vdW-DF-C09 run on NbTa(100) slab (space group P21/m), 8.4 Å thick film finished: work function φ = 3.56 eV
RPBE run on titanium disilicide, (001)-cut slab, ca. 11 Å thick finished: work function φ = 3.59 eV
PBE run on hcp copper(0001) slab, 6.4 Å thick film finished: work function φ = 4.79 eV; vs experimental value: Cu (phase not stated): work function 4.48 eV (mean of literature values, surface cleanliness less certain)
PBEsol run on PdSeS (space group P21/c), (001) surface, 11.4 Å film finished: work function φ = 5.06 eV
PBE+D3(BJ) run on Pt2Se3Te (space group P3m1), 2D form, 3 monolayers (remark: doubtful) finished: work function φ = 4.76 eV
LDA run on Bi3Se4 (space group R-3m), sheet, 1 layer finished: work function φ = 4.74 eV
LDA run on molybdenum(IV) telluride, Bi incorporated on the Mo sublattice (Bi(Mo)) in a sheet, 8.33% Bi doping finished: work function φ = 4.85 eV
r2SCAN run on RuGeO4(010) slab (space group Cmmm), 9.5 Å thick film finished: work function φ = 6.40 eV
r2SCAN run on VTiSi2(100) slab (space group Immm), 3.4 Å thick film finished: work function φ = 3.63 eV
RPBE run on AgCo(11-20) slab (space group P-6m2), 5.4 Å thick film finished: work function φ = 3.84 eV
optB86b-vdW run on NbMnP2(10-10) slab (space group P-3m1), 11.5 Å thick film finished: work function φ = 5.10 eV
PBEsol run on TaSi(0001) slab (space group P63/mmc), 19.7 Å thick film finished: work function φ = 4.76 eV